First-principles data

r²SCAN+rVV10 gives BiNbO2Cl4 (Pm) a m*<sub>e</sub> along the lightest axis of 0.55 m_0, an electron DOS mass of 1.49 m_0, a splitting between the lowest and next conduction bands at the conduction band minimum of 1.46 eV, a smallest splitting between the lowest and next conduction bands near the conduction band minimum of 1.41 eV, a smallest principal effective mass of holes of 1.01 m_0 and a m*<sub>DOS</sub>,h of 2.78 m_0.
r2SCAN meta-GGA predicts that CaWN<sub>2</sub> (P6<sub>3</sub>/mmc, No. 194) has a m*<sub>e</sub> along the lightest axis of 0.31 m_0, a m*<sub>e</sub> along the heaviest axis of 16.79 m_0, an electron DOS mass of 2.33 m_0, a splitting between the lowest and next conduction bands at the conduction band minimum of 0.02 eV, a smallest splitting between the lowest and next conduction bands near the conduction band minimum of 0.00 eV and a smallest principal effective mass of holes of 0.17 m_0.
DFT (PBE) predicts that NaGeP (P6<sub>3</sub>mc, No. 186) has a m*<sub>e</sub> along the lightest axis of 0.24 m_0, a m*<sub>e</sub> along the heaviest axis of 0.44 m_0, an electron DOS mass of 0.94 m_0, a splitting between the lowest and next conduction bands at the conduction band minimum of 1.08 eV, a smallest splitting between the lowest and next conduction bands near the conduction band minimum of 0.90 eV and a smallest principal effective mass of holes of 0.18 m_0.
r2SCAN meta-GGA predicts that sulvanite-type Cu<sub>3</sub>TaS<sub>4</sub> has a m*<sub>e</sub> along the lightest axis of 1.264 m_0, a m*<sub>e</sub> along the heaviest axis of 1.264 m_0, an electron DOS mass of 2.948 m_0, a splitting between the lowest and next conduction bands at the conduction band minimum of 0.67 eV, a smallest principal effective mass of holes of 0.988 m_0 and an effective hole mass m<sub>h</sub>* along the direction of largest mass of 0.988 m_0.
r2SCAN meta-GGA predicts that CrSeBr (Pmmn, No. 59) has a m*<sub>e</sub> along the lightest axis of 0.24 m_0, a m*<sub>e</sub> along the heaviest axis of 12.41 m_0, an electron DOS mass of 2.01 m_0, a splitting between the lowest and next conduction bands at the conduction band minimum of 0.22 eV, a smallest splitting between the lowest and next conduction bands near the conduction band minimum of 0.00 eV and a smallest principal effective mass of holes of 0.08 m_0.
r2SCAN meta-GGA gives Ge<sub>4</sub>Te<sub>3</sub>I<sub>2</sub> (Cm, No. 8) a m*<sub>e</sub> along the lightest axis of 0.25 m_0, a m*<sub>e</sub> along the heaviest axis of 5.18 m_0, an electron DOS mass of 1.12 m_0, a splitting between the lowest and next conduction bands at the conduction band minimum of 0.10 eV, a smallest splitting between the lowest and next conduction bands near the conduction band minimum of 0.04 eV and a smallest principal effective mass of holes of 0.14 m_0.
r2SCAN meta-GGA gives stannite Cu2ZnSiTe4 (I-42m) a m*<sub>e</sub> along the lightest axis of 0.21 m_0, a m*<sub>e</sub> along the heaviest axis of 0.29 m_0, an electron DOS mass of 0.37 m_0, a splitting between the lowest and next conduction bands at the conduction band minimum of 1.19 eV, a smallest splitting between the lowest and next conduction bands near the conduction band minimum of 0.81 eV and a smallest principal effective mass of holes of 0.43 m_0.
r2SCAN meta-GGA gives TlSbS2 (C2/c) a m*<sub>e</sub> along the lightest axis of 0.28 m_0, a m*<sub>e</sub> along the heaviest axis of 0.76 m_0, an electron DOS mass of 1.16 m_0, a splitting between the lowest and next conduction bands at the conduction band minimum of 0.32 eV, a smallest splitting between the lowest and next conduction bands near the conduction band minimum of 0.23 eV and a smallest principal effective mass of holes of 0.42 m_0.
DFT (PBE) gives MnVSe (F-43m, No. 216) a m*<sub>e</sub> along the lightest axis of 0.41 m_0, a m*<sub>e</sub> along the heaviest axis of 0.41 m_0, an electron DOS mass of 0.92 m_0, a splitting between the lowest and next conduction bands at the conduction band minimum of 1.01 eV, a smallest splitting between the lowest and next conduction bands near the conduction band minimum of 0.89 eV and a smallest principal effective mass of holes of 0.85 m_0.
r2SCAN meta-GGA predicts that NaBa2AgH6 (P4/mmm) has a m*<sub>e</sub> along the lightest axis of 0.40 m_0, a m*<sub>e</sub> along the heaviest axis of 0.63 m_0, an electron DOS mass of 0.55 m_0, a splitting between the lowest and next conduction bands at the conduction band minimum of 0.52 eV, a smallest splitting between the lowest and next conduction bands near the conduction band minimum of 0.05 eV and a smallest principal effective mass of holes of 0.23 m_0.
a calculation of effective masses (r²SCAN on HSE06's structure, without spin-orbit coupling) gives NaSbO<sub>2</sub> (C2/c, No. 15) a m*<sub>e</sub> along the lightest axis of 0.42 m_0, a m*<sub>e</sub> along the heaviest axis of 0.73 m_0, an electron DOS mass of 0.53 m_0, a splitting between the lowest and next conduction bands at the conduction band minimum of 1.50 eV, a smallest splitting between the lowest and next conduction bands near the conduction band minimum of 1.41 eV and an absolute CBM offset between spin channels of 0.00 eV.
DFT (PBE) gives LiGa<sub>2</sub>SbO<sub>6</sub> (R3, No. 146) a m*<sub>e</sub> along the lightest axis of 0.30 m_0, a m*<sub>e</sub> along the heaviest axis of 0.31 m_0, an electron DOS mass of 0.30 m_0, a splitting between the lowest and next conduction bands at the conduction band minimum of 3.93 eV, a smallest splitting between the lowest and next conduction bands near the conduction band minimum of 3.82 eV and a smallest principal effective mass of holes of 2.61 m_0.